Calculated properties

VCu3SeS3 [R3m, rhombohedral]; DFT-r2SCAN; modulus of elasticity in shear 27.0 GPa; Young's modulus 67.6 GPa; Poisson's ratio 0.25; mass density 4.33 g cm⁻³; bulk modulus 45.2 GPa; universal anisotropy index A^U 0.38
Y2Pd4CuP3 [P-4m2]; DFT-r2SCAN; Pd–P nearest-neighbor distance 2.30 Å; Pd–Cu nearest-neighbor distance 2.42 Å; Y–P nearest-neighbor distance 3.09 Å
C18H17NO3S [P-1, triclinic]; r2SCAN+rVV10 shifted to the HSE06 gap; n (λ = 589 nm, E at 46° to b) 1.58; refractive index at 39° from [001] at a wavelength of 589 nm 2.06; refractive index for 589 nm light polarised at an angle of 39° to the a-axis 2.40
Sc2SrO4 [Fd-3m, cubic]; DFT-r2SCAN; O quadrupolar asymmetry parameter η_Q 0.00; O quadrupolar coupling constant C_Q (absolute value) 1.92 MHz; highest-frequency O NQR line 0.575 MHz
Al2Cr [Pnma, orthorhombic]; DFT-r2SCAN; formation energy per atom -0.15 eV atom⁻¹
ZnLa3O [Cmcm, orthorhombic]; r2SCAN+rVV10; number of 5d electrons per lanthanum atom in filled states 2.2; normalized first moment of the occupied La 5d projected density of states about E_F -1.48 eV; number of 4f electrons per lanthanum atom in filled states 0.1; normalized first moment of the occupied La 4f projected density of states about E_F -1.79 eV; number of 3d electrons per zinc atom in filled states 9.9; normalized first moment of the occupied Zn 3d projected density of states about E_F -7.08 eV
Rb8In11 [R-3c]; DFT-r2SCAN; PDOS(E_F) of indium 5s orbitals per eV per atom of In 0.028; PDOS(E_F) of indium 5p orbitals per eV per atom of In 0.27
C3H12BN [P2_1/c, monoclinic]; r2SCAN+rVV10; electron band mass 2.00 m0
Ga2Ir2Co2FeTi [P-4m2, tetragonal]; DFT-r2SCAN; average Ti Bader charge 1.51 e; average Fe Bader charge 0.63 e; average Co Bader charge -0.04 e; average Ir Bader charge -1.50 e; average Ga Bader charge 0.47 e
TlRb3Cs2Cl6 [C2/m, monoclinic]; r2SCAN+rVV10; electron band mass 0.83 m0
Ga5Ag [Cmmm, orthorhombic]; DFT-r2SCAN; reflectance at 450 nm 89 %; reflectance at 550 nm 89 %; reflectance at 633 nm 89 %; reflectance at 650 nm 89 %
InNi2Ho4Ge4 [C2/m, monoclinic]; DFT-r2SCAN; unscreened Drude plasma frequency ħω_p 2.56 eV; minimum unscreened ħω_p over polarizations 2.15 eV; lowest plasmon energy 15.40 eV; percentage of solar radiation absorbed by an opaque slab 49 %; luminous transmittance T_lum for a 10 nm thin film 23 %; hyperbolic bandwidth 0.00 eV
AlNpF6 [Fm-3m]; r2SCAN+U; volume 17.6 Å³ per atom
AlZn2RhY4 [R-3m, rhombohedral]; DFT-r2SCAN; V_zz(Rh) 2.25 ×10²¹ V/m²; Rh quadrupolar asymmetry parameter η_Q 0.00; V_zz(Zn) 0.57 ×10²¹ V/m²; Zn quadrupolar asymmetry parameter η_Q 0.00; Zn quadrupolar coupling constant C_Q (absolute value) 1.68 MHz; highest-frequency Zn NQR line 0.504 MHz
ZnCa2As2 [Cmc2_1, orthorhombic]; r2SCAN shifted to the HSE06 gap; computed absorption threshold measured from the band-gap energy 0.21 eV; photon energy hν at the 10 per micron onset of direct absorption 2.63 eV; optical absorption coefficient for vertical transitions at a wavelength of 589 nm 3.5 per μm; ideal solar cell efficiency η (thickness L = 0.5 μm, direct absorption) 24.1 %
Sc2TiN3 [I4/mmm]; DFT-r2SCAN; ratio of absorption cross-section to particle volume for a small sphere suspended in water at wavelengths of 400 to 700 nm 9.2 μm²/μm³; ratio of absorption cross-section to particle volume for a small sphere suspended in water at wavelengths of 700 to 1350 nm 24 μm²/μm³
Rh2AgF11 [I4/mcm, tetragonal]; DFT-r2SCAN; average Ag Bader charge 1.08 e; average Rh Bader charge 2.24 e; average F Bader charge -0.51 e
Ag2Au5Sb [Cmmm]; DFT-r2SCAN; Ag–Au nearest-neighbor distance 2.89 Å; Au–Sb nearest-neighbor distance 2.89 Å
ScNa2RbCl6 [C2, monoclinic]; r2SCAN+SOC; energy separation of the spin-split valence bands 0.00 meV; coefficient α of the SOC-induced valence-band spin splitting 0.07 eV Å; CB spin splitting 0.00 meV
Zn6PdIr2 [P-31m, trigonal]; DFT-r2SCAN; ratio of absorption cross-section to particle volume for a small sphere suspended in water at wavelengths of 400 to 700 nm 21 μm²/μm³; ratio of absorption cross-section to particle volume for a small sphere suspended in water at wavelengths of 700 to 1350 nm 6.5 μm²/μm³
GaIr4La [P6/mmm, hexagonal]; DFT-r2SCAN; wavelength of the dip in reflectivity 520 nm; reflectivity at the dip 50 %
Sc2NiB6 [Pbam]; DFT-r2SCAN; ε_2 at 0.5 eV excluding the intraband (Drude) term 78; ε_2 at 0.75 eV excluding the intraband (Drude) term 38; ε_2 at 1 eV excluding the intraband (Drude) term 20; ε_2 at 1.25 eV excluding the intraband (Drude) term 18; ε_2 at 1.5 eV excluding the intraband (Drude) term 16; ε_2 at 2 eV excluding the intraband (Drude) term 14
Mo2PrSi2C [P4/mmm, tetragonal]; DFT-r2SCAN; modulus of elasticity in shear 103 GPa; Young's modulus 259 GPa; Poisson's ratio 0.26; mass density 6.86 g cm⁻³; bulk modulus 177 GPa; universal anisotropy index A^U 0.34
Na2TlNbS4 [Fmm2]; r2SCAN+rVV10; volume 24.4 Å³ per atom